{"compound": "In3P2As", "space_group": "Pmm2, orthorhombic", "system": "Ge(As), sublattice concentration 1/4", "method": "DFT-r2SCAN", "theoretical max. energy gap near E_F [eV]": 0.232, "theoretical energy gap between occupied and unoccupied states [eV]": 0.000}
{"compound": "Hf4NbN4", "space_group": "I4/m, tetragonal", "system": "Hf(Nb)^0, supercell of 36 atoms", "method": "DFT-r2SCAN", "DOS near E_F (about ±0.4 eV) [states/eV per atom]": 0.315}
{"compound": "dizirconium carbide", "space_group": "P-3m1, trigonal", "method": "DFT-PBEsol", "DOS near E_F (about ±0.4 eV) [states/eV per atom]": 0.828}
{"compound": "TiFe2Co5", "space_group": "I4/mmm", "system": "(100) surface, 5.8 Å film", "method": "DFT-r2SCAN", "remark": "doubtful", "surface energy σ [J/m²]": 2.43}
{"compound": "LaScP2", "system": "(11-20) film, ~12 Å thick, indexed on the ordered crystal's axes, outermost La replaced by Y", "method": "DFT-PBEsol", "DOS near E_F (about ±0.2 eV) [states/eV per atom]": 0.362}
{"compound": "CsRhSe2", "space_group": "P-3m1", "system": "(11-20) surface, 7.7 Å film", "method": "DFT-HSE06", "theoretical lowest direct band-gap energy E_dir [eV]": 1.343}
{"compound": "Cu3NiO4", "space_group": "Fmmm, orthorhombic", "method": "rev-vdW-DF2", "DOS near E_F (about ±0.4 eV) [states/eV per atom]": 0.580, "near-E_F spin polarization [%]": 0.89, "maximum local spin moment [μB]": 0.276}
{"compound": "rhombohedral bismuth ferrite", "system": "Mn(Bi), sublattice concentration 1/6", "method": "DFT-PBEsol", "theoretical energy gap between occupied and unoccupied states [eV]": 0.000}